Calculated properties

r²SCAN+rVV10+SOC run on Sn5Ge3Si4 (Pm), P substituting for Sn (site 5 of 5), 1 in 10 (remark: doubtful: it includes the strain energy of another functional's geometry) finished: substitution energy = 0.15 eV
HISS+SOC run on Al4La3Ge2 (C2/m, monoclinic), (010) surface plane, slab thickness = 4.3 Å (remark: doubtful: it includes the strain energy of another functional's geometry) finished: surface energy = 1.22 J/m²